Simulation summary

compound; space group; system; theory; remark; conduction-band effective mass [m₀]
monoclinic ordered Sn0.5Ge1.5SiN4; Pm; +1.6% uniaxial strain along [010], other dimensions held; PBEsol; -; 0.29
trigonal ordered CuAl0.5Ga0.5O2; P312; -; revPBE; -; 0.56
trirutile magnesium ditantalate; -; -; PBEsol; -; 1.65
monoclinic Cd6S5Se; Cm; -; PBEsol; -; 0.11
orthorhombic Na5LiS6; Amm2; -2.25% biaxial strain in the (001) plane, other dimensions held; PBE; -; 0.34
Rb3K3Cu2O2; P-4m2; -; PBE; doubtful: the gap is so narrow that the bands may be inverted; 0.32
Ca3Mn2O7; Cmcm; -3.6% uniaxial strain along [001]; r2SCAN; -; 0.59
AgLiTaNbO6; R3; -; PBE; doubtful; 1.21
LiGeTaO5; C2/c; +1.2% uniaxial strain along [010]; PBE; -; 1.03
orthorhombic lanthanum scandium oxide; -; -; PBEsol; -; 1.23
delafossite copper tantalum nitride; R-3m; +1.6% biaxial strain in the (10-10) plane; GLLB-SC; -; 0.48
trigonal SnSi5C6; P3m1; -; GFN1-xTB (tight binding); -; 0.48
tetragonal gallium orthophosphate; I-4; -; r2SCAN; -; 0.55
monoclinic LuYTa2O8; C2; -; PBE; doubtful; 1.44
orthorhombic ordered Si0.5Ge0.5; Imm2; -; PBEsol; -; 0.25
rhombohedral TiSi3O8; R-3m; -1.5% biaxial strain in the (11-20) plane; PBEsol; doubtful; 3.66